When the reaction MoH2Cp2(g) + 6 O3(g) → Mo(s) + 8 CO2(g) + 2 CO(g) + 6 H2(g) is calculated with rev-vdW-DF2 (remark: this method missed its lab check, putting depositions too far uphill), the reaction energy (electronic) is -41.95 eV, the ΔG_rxn (200 °C, each gas at 1 bar) is -48.34 eV, the ΔG_rxn (300 °C, each gas at 1 bar) is -49.52 eV and the ΔG_rxn (400 °C, each gas at 1 bar) is -50.70 eV.

We ran harmonic transition-state theory on r2SCAN+rVV10//rev-vdW-DF2 on the reaction (Cp)* → cyclo[CCHCHCHCH]* + H* on Ir(111) precovered with 3.9 N per nm² (slab area 1.03 × 10⁻¹⁴ cm² per cell) (remark: the same calculation in rev-vdW-DF2 missed its lab check on clean surfaces' barriers) and found that its log10 of the forward rate coefficient in s⁻¹ at 200 °C is 2.5, its log10 of the forward rate coefficient in s⁻¹ at 300 °C is 4.6, its log10 of the forward rate coefficient in s⁻¹ at 400 °C is 6.0 and its log10 kb (s⁻¹ per site, unit coverages) at 300 °C is 7.9.

We ran CCSD(T)//ωB97X-D3(BJ) on the gas-phase dissociative electron attachment e⁻ + SbMe2(NEtMe) → SbMe2⁻ + NEtMe (remark: not checked against measurements) and found that its 0 K thermochemical limit for the reaction is 1.38 eV.

We ran rev-vdW-DF2 on the band of the Si-N stretch of NH2 bonded to Si (4 modes per cell) at the reacting site before the step N-H* + HfCl4 → N-HfCl3* + HCl on NH₂/H-terminated Si(100)-(2×1) (one of each per dimer, all NH₂ on the same side of the dimer row) (computational cell 1.2 nm² in area) and found that its mean internuclear distance r of the bonds taking part in the stretch is 1.758 Å.

When a surface Ge atom (bonded to 3 Si, and to Si of the adsorbate; 0.5 Å below the adsorbate-free surface's top heavy atom) beside reacted SiCl4 (split into Cl3Si (on Ge) and Cl (on Si)) on bare Si0.5Ge0.5(100), with buckled dimers (p(2×2)) (coverage 0.82 per nm²) is calculated with r2SCAN ΔSCF on r2SCAN+rVV10 geometries (remark: its lab check passed, but had no case like this; one random arrangement of the alloy; a 3p hole stands in for the 3d one; other products may be lower), the EB(Ge 3d5/2) (adsorbate-free surface E_vac = 0, calibrated to one experimental line) is 34.12 eV, the Ge 3d5/2 chemical shift referenced to the substrate's own Ge 3d5/2 line is 0.20 eV, the ΔBE_initial(Ge 3d5/2) vs. substrate peak is 0.09 eV and the final-state relaxation term in BE(Ge 3d5/2) − BE(substrate Ge 3d5/2) is 0.11 eV.

We ran HSE06 ΔSCF on r2SCAN+rVV10 geometries on an N atom (bonded to 3 F, and to Hf of the surface) of intact adsorbed NF3 on bare monoclinic-phase HfO₂ (1̄11) substrate (areal coverage of 0.76 per square nanometer) (remark: not checked against measurements; at best metastable, as a reacted form is lower; less sure, as electrons probably drifted into a level that the hole pulls down) and found that its N 1s chemical shift referenced to the nitrogen atom bonded to 3 F in the free NF₃ molecule is -1.04 eV.

We ran r2SCAN meta-GGA on a Zn atom (bonded to 5 O; 2.74 Å from the defect) at an O vacancy holding two H (charge +2; as one H on metal and a hydroxyl; the missing O was bonded to 1 In and 2 Zn; nearest metals Zn at 1.9 Å, Zn at 2.0 Å, In at 2.2 Å, Zn at 2.7 Å and Zn at 3.1 Å) in amorphous In-Ga-Zn oxide (In:Ga:Zn = 5:1:6) (remark: not checked against measurements; a learned potential made the glass; without the cell's charged background, about 0.2 eV higher per unit of positive charge; with the core hole its sign may differ) and found that its ΔEB(Zn 1s, initial state) with respect to the pristine-film Zn average is 0.00 eV and its initial-state zinc 1s core-electron binding energy minus that of the same atom without the defect is -0.09 eV.

We ran HSE06 hybrid DFT on a defect pair of lithium incorporated on the gallium sublattice and lithium at an interstitial site (Li_Ga–Liᵢ) in gallium mononitride (GaN) (most stable configuration of each charge state) (remark: not checked against measurements) and found that its trace of the relaxation volume tensor for q = -1, EF at the VBM is 3.9 Å³, its relaxation volume (charge state -1, electron reservoir at the CBM) is -2.2 Å³, its change in formation energy per unit tensile biaxial strain in the (001) plane for charge state -1 with the Fermi level at the valence band maximum is -81 meV/%, its strain derivative of the defect formation energy for uniaxial stress along [100] (tensile strain positive), charge state -1, EF at the VBM, minimum over defect orientations is -37 meV/% and its maximum strain derivative of the defect formation energy over orientations, uniaxial tension along [100], charge state -1, Fermi level at the VBM is -8 meV/%.